ZrB<sub>2</sub>(0001)/w-Al<sub>0.75</sub>Sc<sub>0.25</sub>N(0001)/ZrB<sub>2</sub>(0001) junction in short circuit with B termination of both electrodes, 8 cation planes thick, ordered alloy with zigzag chains of the rarer cation, AlB2-type ZrB2 strained to fit the film, abrupt single-domain model / PBEsol on r2SCAN+rVV10 geometries (remark: the same calculation in r2SCAN+rVV10 missed its lab check; includes any change in the interface's bonding) / change in electron Schottky barrier height on polarization reversal (P away from minus toward the electrode) -1.11 eV
polar tetragonal (P4mm) PbZr<sub>0.5</sub>Ti<sub>0.5</sub>O<sub>3</sub>(001) slab between the (001) faces of two short-circuited silver electrodes, 17 cation planes thick, ending in (Zr,Ti)O2, ordered alloy, fcc Ag strained to fit the film, abrupt single-domain model / r2SCAN+rVV10 (remark: this method missed its lab check; sensitive to the k-mesh; a band edge is near the Fermi level in r2SCAN+rVV10, so carriers may spill into the film; includes any change in the interface's bonding) / change in electron Schottky barrier height on polarization reversal (P away from minus toward the electrode) 1.59 eV / electron barrier change ΔΦ<sub>n</sub> upon switching, scaled to the thick-film limit (polarization away from the electrode minus toward it) 1.91 eV / eff. screening length 0.100 Å